Calculated properties

Ag2O4SiZn in Pc, #7, As_{O} defect (site 1 of 4), 1 out of 16 by HLE16 → theoretical ε(lowest unoccupied) − ε(highest occupied) 0.595 eV
IrLaPRhSn in P4/nmm, #129, V_{La}^0 defect, 30 atoms per supercell by OFR2 → near-Fermi-level density of states (DOS, window half-width ≈ 0.4 eV) 0.508 states/eV per atom
Ti2MoAlC2 in P63mc by r2SCAN+SOC → near-Fermi-level density of states (DOS, window half-width ≈ 0.4 eV) 0.340 states/eV per atom
Ni2SiO4 in Fd-3m, F substituting for O, 1 in 16 by HISS → theoretical ε(lowest unoccupied) − ε(highest occupied) 2.585 eV, total spin moment per cell 15 μ_B, largest on-site spin moment 1.777 μ_B
In3MgSr (100) in I-4m2, #119, 4.7 Å thick film by WC → work function φ 3.2 eV
CdZnS2 in Cm, Ga substituting for Cd (site 1 of 2), 1 in 8 by LDA (remark: doubtful: it includes the strain energy of another functional's geometry) → energy of substitution 1.0 eV
AlAsB2P2 (100) in I-4m2, #119, 8.6 Å thick film by PET-OMAD-S+D3(BJ) (machine-learned potential) → surface formation energy 1.6 J m-2
AgAl3 (100) in P4/nmm, #129, 7.2 Å thick film by EAM (force field) → surface formation energy 1.1 J m-2
CaF2 in Pnma, Pb substituting for Ca, 1 in 8 by PBEsol → energy of substitution 5.0 eV
Pb7SeTe6 in P-1, #2, V_{Pb}^0 defect (site 1 of 4), 28 atoms per supercell, pure elements as reference by HSE06 (remark: doubtful: it includes the strain energy of another functional's geometry) → ΔEf 2.5 eV
tetragonal barium tungsten oxide, Fe_{W} defect, 1 out of 4 by PBEsol → theoretical ε(lowest unoccupied) − ε(highest occupied) 1.055 eV
AlGaN2, (010)-oriented slab, ~8 Å thick by HSE06 → theoretical bandgap 2.9 eV